2×1-reconstructed Si(100) slab with both atoms of every dimer singly H-terminated, Si atom (in Cl5Si2; bonded to 2 Cl and Si, and to Si of the surface) of the adsorbed product of the step Si-H* + Si2Cl6 → Si-Si(SiCl3)Cl2* + HCl (SiCl3 = trichlorosilyl), coverage 0.85 × 10¹⁴ cm⁻² by r2SCAN on r2SCAN+rVV10 geometries (remark: the product may have lower forms) => Si Bader charge (ground state) 1.33 e, atoms-in-molecules (AIM) charge on Si with the core vacancy present and its charge counted 0.34 e, extra electrons in the adsorbate's Bader volumes with the core hole relative to the ground state (overestimate of charge transfer) 0.62
amorphous SiO₂ with 4.1 OH groups/nm², surface Si atom (bonded to 3 O, and to O of the adsorbate; 3.4 Å below the adsorbate-free surface's top heavy atom) beside adsorbed atomic O, coverage 0.69 × 10¹⁴ cm⁻² by r2SCAN on r2SCAN+rVV10 geometries (remark: one small patch, and a learned potential made the glass; the surface is metastable, as it has a lower form; a bond of the surface opens) => Si Bader charge (ground state) 3.22 e, atoms-in-molecules (AIM) charge on Si with the core vacancy present and its charge counted 3.46 e